Simulation summary

Formula, Symmetry, Case, Functional, Remark, Result
α-Al2O3, R-3c, "Cl on O's site next to Y on Al's site, charge 0, spin 1/2, about C1 symmetry, nucleus: O with 3 Al at 1.80 to 1.91 Å and 1 Y at 2.16 Å, 2.16 Å from the atom with the most spin", DD-PBE0 on HSE06 geometries, "this charge is never the stable one; the sign means little, as η is near 1", CQ(¹⁷O) -3.09 MHz
hexagonal La2O3, P-3m1, "Ge on La's site next to Y on La's site, charge 0, spin 1/2, about Cs symmetry, nucleus: O with 1 Ge at 1.92 Å, 2 La at 2.47 Å and 1 Y at 2.51 Å, 1.92 Å from the atom with the most spin", r2SCAN on HSE06 geometries, this charge is never the stable one, CQ(¹⁷O) -4.53 MHz; spin density integrated over the atom's Voronoi cell 0.139 electrons
beta-Ga2O3, C2/m, "Sb on Ga's site, charge +1, spin 1/2, on the Ga site with 6 O at a mean 2.00 Å, about Cs symmetry, nucleus: O with 2 Ga at 1.86 to 1.99 Å and 1 Sb at 2.05 Å, 2.05 Å from the atom with the most spin, mean of 2 alike", r2SCAN on HSE06 geometries, this charge is never the stable one, CQ(¹⁷O) 5.49 MHz; spin density integrated over the atom's Voronoi cell 0.095 electrons
monoclinic hafnium(IV) oxide, -, "hafnium-site titanium next to hafnium-site lutetium (TiHf–LuHf), charge +2, spin 3/2, about C1 symmetry, nucleus: O with 3 Hf at 2.03 to 2.19 Å, 4.03 Å from the atom with the most spin", r2SCAN on HSE06 geometries, -, CQ(¹⁷O) -1.61 MHz; spin density integrated over the atom's Voronoi cell 0.111 electrons